Computed values

## Ge1 K4 Se2 Sn1 Te2 [Pm, no. 6]
BLYP results
remark: doubtful: it includes the strain energy of another functional's geometry
energy of mixing from K2SnSeTe and K2GeSeTe in the P21/m structure: 0.723 meV/atom

## intermetallic Ca2CuIn [P4/mmm, no. 123]
PET-OMat-S (machine-learned potential) results
volume: 25.5 Å³ per atom

## CsCl-type ScCo
r2SCAN-L results
formation energy: -0.37 eV per atom

## Al2Ga2N3P [Cm]
HISS results
volume: 12.7 Å³ per atom

## NaZnSb [P63/mmc]
r²SCAN results
formation energy: -0.41 eV per atom

## Ge1 Si7 [I-42m, no. 121]
LDA results
theoretical smallest direct gap: 0.537 eV

## intermetallic HfTiNbGa [P4mm, no. 99]
GGA-PBEsol results
elastic Debye temperature: 291.5 K

## Al4AsSb3 [P3m1]
GGA-PBEsol results
theoretical smallest direct gap: 0.246 eV